First-principles data

## PdCaF₆ (R-3)
DFT (r2SCAN) results
average net Bader charge per Ca atom: 1.72 e
average net Bader charge per Pd atom: 1.94 e
average net Bader charge per F atom: -0.61 e